crystal  symmetry  system  theory  remark  result
GeSiC₃  Cm, monoclinic  Vac(C)× (next to 3 C), 50-atom simulation cell  r²SCAN  -  mean outward shift of the defect site's first shell of neighbours 0.309 Å; largest shift of a host atom 0.444 Å
Sc2Fe3Ir  P63/mmc  -  PBEsol  doubtful  density of states within about 0.4 eV of the Fermi level 0.926 states/eV per atom; largest spin moment on one atom 1.387 μB
CuAuO₂  P6₃/mmc, hexagonal  S(O), 1-in-16 replacement  HISS  -  net spin moment of the cell 15.75 μB; largest spin moment on one atom 1.037 μB
Rb₂NaIrBr₆(101̄0)  P3̄m1, trigonal  t_film = 19.1 Å  HSE06  -  computed smallest direct gap 3.300 eV
SiGe  C2, monoclinic  As(Ge) (site 2 of 3), 1-in-15 replacement  r²SCAN  -  substitution energy 0.6 eV
CaSnO3  R-3  Ba substituting for Ca, 1 in 6  HSE06  -  lattice constant a 5.536 Å; lattice constant c 15.61 Å; mean distance from the doped site to its 6 nearest neighbours 2.656 Å; change in volume per atom 3.005 %
monoclinic ZnMoO₄  -  Mg(Mo), 1-in-4 replacement  HSE06  doubtful: it includes the strain energy of another functional's geometry  substitution energy 8.0 eV
1T-NbTe₂  P3̄m1, trigonal  Zr(Nb), 1-in-9 replacement  r²SCAN+D3(BJ)  -  substitution energy -1.5 eV
3R-AgGaO₂  -  Pd(Ga), 1-in-7 replacement  MS1  doubtful: it includes the strain energy of another functional's geometry  substitution energy 4.0 eV
HfNb₂VC₄  I4/mmm, tetragonal  Va(Hf)×, 32 atoms per supercell, pure elements as reference  PET-MAD-S 1.6 (machine-learned potential)  -  formation energy 6.2 eV
RuRh₄(0 0 1)  I4/m, tetragonal  t_film = 5.7 Å  r²SCAN  -  density of states within about 0.2 eV of the Fermi level 1.405 states/eV per atom
MgLa₂GeO₆  R3̄, rhombohedral  Si(Ge), 1-in-4 replacement  HSE06  -  computed widest gap near the Fermi level 5.979 eV; computed gap between filled and empty levels 5.979 eV
BaH₄O₂Br₂(0 0 1)  C2/c, monoclinic  t_film = 15.2 Å  LDA  doubtful: it includes the strain energy of another functional's geometry  surface energy 0.3 J/m2
Sc₄Si₂TeSe  P2/m, monoclinic  -  HSE06  doubtful: it includes the strain energy of another functional's geometry  energy of mixing from Sc2SiTe and Sc2SiSe in the R-3m structure 17.03 meV/atom
L12 NbRu₃(3 1 1)  -  t_film = 3.5 Å  LDA  doubtful: it includes the strain energy of another functional's geometry  surface energy 3.5 J/m2
Cd₂HgTe₃  Cmc2₁, orthorhombic  -  revTPSS  doubtful: it includes the strain energy of another functional's geometry  energy of mixing from HgTe and CdTe in the P63mc structure 3.613 meV/atom
RhSn₂  I4/mcm, tetragonal  Bi(Sn), 1-in-16 replacement  HSE06  -  substitution energy 0.6 eV
Ti₁₂ZnSn₃  Im3̄m, cubic  -  PBEsol  -  volume 17 Å³/atom
HfTaS₂Se₂  Cm, monoclinic  ultrathin sheet, thickness 1 layer  rVV10  doubtful  work function 5.4 eV
4Hb-TaS₂  -  -  OFR2  -  density of states within about 0.4 eV of the Fermi level 0.524 states/eV per atom
MnFe₂Ni(112̄0)  P6̄m2, hexagonal  t_film = 4.9 Å  HSE06  -  magnetic moment 2.7 μB/atom
Ca₄GeS₅  -  thin (100)-oriented layer, film thickness ~9 Å, plane indexed on the ordered lattice, Cd replacing the outermost Ca atoms  AM05  -  electron affinity 3.5 eV
IrRuPt₈Ni₂Si₈  Pm, monoclinic  -  PET-OMat-S (machine-learned potential)  -  shear modulus (Hill average) 66.05 GPa; Young's modulus (Hill average) 178.2 GPa; highest zone-centre vibration of the computed cell 387.1 cm⁻¹; energy of mixing from RuPt4NiSi4 and IrPt4NiSi4 in the Amm2 structure -2.795 meV/atom; Poisson's ratio (Hill average) 0.349; longitudinal speed of sound in a polycrystal 4.755 km/s
hP12-WB₂  P6₃/mmc, hexagonal  Mn(W), 1-in-16 replacement  HSE06  -  density of states within about 0.4 eV of the Fermi level 0.219 states/eV per atom